Calculated properties

compound & symmetry & system & method & remark & hole effective mass m$_h$* harmonically averaged over directions [m₀] \\
\hline
Ge$_3$ZnO$_4$ & #25 & - & mBJ & - & 0.816 \\
Ti$_2$HfZrO$_8$ & #21 & - & PBE & doubtful & 2.733 \\
ZrHfS$_2$TeSe & #5 & - & rSCAN & - & 1.431 \\
ordered GaTe$_{0.5}$Se$_{0.5}$ & #186 & isolated sheet, 3 layers & PBE+D3(BJ) & - & 1.472 \\